Compound & Space group & Case & Method & Remark & Result \\
\hline
rhombohedral dibismuth tritelluride & - & Sn substituting for Te, at the 6c lattice site, which has 3 bismuth and 2 tellurium atoms as neighbours (mean distance 3.36 Å) & r2SCAN+rVV10 & - & Bader charge of the Sn atom in charge state 0 0.24 e; Bader charge of the Sn atom in charge state -1 0.18 e; Bader charge of the Sn atom in charge state -2 0.11 e \\
bare rutile SnO2(110) & - & top Sn atom (originally bonded to 5 O) carrying 2 dmae (the surface has 2 H on its O atoms; dmae = 2-dimethylaminoethoxide), 1.29 nm² cell & r2SCAN+rVV10 & a state may be metastable; crowded by its periodic images; sensitive to the slab's thickness & atomic charge of Sn from Bader analysis 2.58 e; total Bader charge of the ligands -1.04 e; outward displacement Δz of the tin atom 0.21 Å; minimum bond length of the Sn atom to the surface 2.03 Å; remaining surface coordination of the Sn atom, ligands excluded 4 \\
SnF$_4$(001) & - & top Sn atom (originally bonded to 6 F) carrying 2 PEt3, periodic surface cell, 1.65 nm² in area & r2SCAN+rVV10 & a state may be metastable & atomic charge of Sn from Bader analysis 2.19 e; total Bader charge of the ligands 1.08 e; outward displacement Δz of the tin atom 2.44 Å; minimum bond length of the Sn atom to the surface 2.12 Å; remaining surface coordination of the Sn atom, ligands excluded 2 \\
Al$_2$AsSb & P-4m2 & Sn substituting for Al, alloy with ordered site occupancies & r2SCAN+rVV10 & - & Bader charge of the Sn atom in charge state +1 0.63 e \\